{"formula": "ordered CdS0.25Se0.75(010) surface", "sg": "Cm, monoclinic", "case": "4.3 Å film", "xc": "HSE06@PBE", "electron affinity χ [eV]": 3.60}
{"formula": "ScGaO3", "sg": "R3c", "case": "(11-20) surface, 10.3 Å film", "xc": "PBEsol", "electron affinity χ [eV]": 3.78}